DFT results

HgGeMoBr6 (P-1) by r²SCAN+rVV10 → largest local moment 1.89 μB, volume magnetization μ0M 0.00 T, lowest energy among non-FM spin configurations, referenced to FM -124 meV per magnetic atom
ZrV2O5 (#9) by r²SCAN+U → largest local moment 1.50 μB, volume magnetization μ0M 0.00 T, lowest energy among non-FM spin configurations, referenced to FM -1 meV per magnetic atom
MnNi2Bi (#53) by r²SCAN+rVV10 → largest local moment 3.52 μB, volume magnetization μ0M 0.39 T, abs((N_↑ − N_↓)/(N_↑ + N_↓)) at EF 17 %, lowest energy among non-FM spin configurations, referenced to FM -90 meV per magnetic atom
Mg3MnVO5 (Cm) by r²SCAN+U → largest local moment 4.20 μB, volume magnetization μ0M 0.00 T, lowest energy among non-FM spin configurations, referenced to FM -118 meV per magnetic atom
Ti2Co3RhIn2 (#129) by DFT-PBEsol (remark: the magnetic order is undecided) → largest local moment 0.80 μB, volume magnetization μ0M 0.21 T, abs((N_↑ − N_↓)/(N_↑ + N_↓)) at EF 69 %, lowest energy among non-FM spin configurations, referenced to FM 3 meV per magnetic atom
vanadium dioxide (VO2) (#31) by r²SCAN+U (remark: the magnetic order is undecided) → largest local moment 0.82 μB, volume magnetization μ0M 0.39 T
Gd2SnO4 (#15) by r²SCAN+rVV10 (remark: the magnetic order is undecided) → largest local moment 6.87 μB, volume magnetization μ0M 0.00 T, lowest energy among non-FM spin configurations, referenced to FM -3 meV per magnetic atom
DyNiPtO4 (#123) by r²SCAN+U (remark: 4f moments left out) → largest local moment 1.03 μB, volume magnetization μ0M 0.05 T, abs((N_↑ − N_↓)/(N_↑ + N_↓)) at EF 59 %, lowest energy among non-FM spin configurations, referenced to FM 9 meV per magnetic atom
LaCoInO5 (#146) by r²SCAN+U (remark: the magnetic order is undecided) → largest local moment 1.24 μB, volume magnetization μ0M 0.06 T, lowest energy among non-FM spin configurations, referenced to FM 0.0 meV per magnetic atom
Na2CrTe2 (#58) by DFT-r2SCAN → largest local moment 3.73 μB, volume magnetization μ0M 0.31 T, lowest energy among non-FM spin configurations, referenced to FM 1.6 meV per magnetic atom
Sr3Er2Ru12O36 (#6) by DFT-r2SCAN (remark: 4f moments left out) → largest local moment 1.17 μB, volume magnetization μ0M 0.00 T
Cu2Al2O5 (#12) by DFT-r2SCAN → largest local moment 0.63 μB, volume magnetization μ0M 0.00 T, lowest energy among non-FM spin configurations, referenced to FM -20 meV per magnetic atom